{"compound": "amorphous SiO2 with 4.1 OH per nm²", "system": "tris(methylcyclopentadienyl)yttrium adsorbed, 1.45 nm² cell, gas at 10 Pa", "method": "transition-state theory on optB88-vdW//r2SCAN+rVV10", "remark": "not checked against measurements; one patch of a glass that a learned potential made; the slab has a lower form", "log10 of the equilibrium fractional coverage by the intact molecule at 250 °C, ignoring reactions": -0.2}
{"compound": "TiN(100) (clean surface)", "system": "reaction MoCl5 → MoCl4* + Cl* at a full inhibitor layer of imidazole (bound by imidazole → C3H3N2* + ½ H2; 3.9 per nm²), 1.78 nm² cell, gas at 10 Pa", "method": "transition-state theory on optB88-vdW//r2SCAN+rVV10", "remark": "not checked against measurements; from a constrained structure, not a true saddle; other bonds change too; the product can fall back, so it assumes a further step that takes 1 s; with estimated vibrations", "lg(r_net / s⁻¹) per site, competing pathways excluded, T = 250 °C": 4.0, "lg(r_net / s⁻¹) per site, competing pathways excluded, T = 400 °C": 0.1, "lg(r_net / s⁻¹) per site, competing pathways excluded, T = 550 °C": -2.6}